First-principles data

Calculations on Ir₂Mn₅Mo (space group Amm2) (+1.6% (010) biaxial strain, out-of-plane dimension fixed) with BLYP yield a N(E) within ~0.2 eV of EF of 1.177 states/eV per atom.
With DFT (LDA), we obtain for ZnPtZr₄ (space group C2/m) a N(E) within ~0.2 eV of EF of 0.700 states/eV per atom.
Calculations on Ga2NP (space group R3m) with rSCAN yield a N(E) within ~0.2 eV of EF of 0.059 states/eV per atom.
Calculations on W₂Mo (space group I4/mmm) (constrained to the NbW₂ lattice) with DFT-PBE yield a N(E) within ~0.2 eV of EF of 0.528 states/eV per atom and a mean Fermi speed of 7.000 10⁵ m/s.
Calculations on Al₂Li (space group Fm-3m) (constrained to the AuAl₂ lattice) with LDA+SOC yield a N(E) within ~0.2 eV of EF of 0.387 states/eV per atom and a mean Fermi speed of 10.73 10⁵ m/s.
Calculations on AlGaHg₂S₄ (space group I-4) (constrained to the Au₂GaAlS₄ lattice) with DFT-PBE yield a N(E) within ~0.2 eV of EF of 0.548 states/eV per atom.
Calculations on Co₃Ru₃MoTi (space group P4mm) with vdW-DF2 yield a N(E) within ~0.2 eV of EF of 1.326 states/eV per atom.
With DFT-PBE, we obtain for Al₂In₂PSb₃ (space group R3m) a N(E) within ~0.2 eV of EF of 0.059 states/eV per atom.